{"compound": "dissociation of adsorbed Mo(CO)4 into adsorbed Mo(CO)3 and CO on the (110) surface of tetragonal MoSi2, Mo/Si-terminated", "method": "optB88-vdW//rev-vdW-DF2", "remark": "the same calculation in rev-vdW-DF2 missed its lab check; a ligand is bound by another atom than usual", "Ea from the adsorbed reactant [eV]": 0.21}
{"compound": "reaction RuF* → Ru* + F* on Ru/Si-terminated CsCl-type RuSi(110) precovered with 4.1 F per nm²", "system": "A = 0.97 nm²", "method": "rev-vdW-DF2", "remark": "this method missed its lab check on clean surfaces' barriers; the surface itself rearranges", "Ea from the adsorbed reactant [eV]": 0.90, "activation energy of the reverse reaction from the separately adsorbed products [eV]": 0.69, "transition-state energy relative to that on the clean surface, both referenced to the gas phase [eV]": 0.04}